When rhombohedral ordered SnS1.75Se0.25 in R3m is calculated with PET-MAD-S 1.6 (machine-learned potential), the elastic stiffness c44 is 25.07 GPa, the νH is 0.248, the aggregate compressional wave velocity VP is 4.296 km/s, the speed of sound (shear waves, polycrystal) is 2.486 km/s and the Debye temperature derived from elastic moduli is 284.8 K. We ran SevenNet-l3i5 (machine-learned potential) on trigonal ordered Hg0.5Zn0.5Se0.5Te0.5 in P3m1 and found that its elastic stiffness c44 is 12.50 GPa, its νH is 0.351, its aggregate compressional wave velocity VP is 2.912 km/s, its speed of sound (shear waves, polycrystal) is 1.397 km/s and its Debye temperature derived from elastic moduli is 150.1 K. When InGaTiAs3 in P3m1 is calculated with SevenNet-0 (machine-learned potential), the elastic stiffness c44 is 12.18 GPa. We ran MACE-MPA-0 (machine-learned potential) on rhombohedral Mg6SnO7 in R-3m and found that its elastic stiffness c44 is 28.93 GPa, its νH is 0.313, its aggregate compressional wave velocity VP is 7.218 km/s, its speed of sound (shear waves, polycrystal) is 3.769 km/s and its Debye temperature derived from elastic moduli is 572.4 K.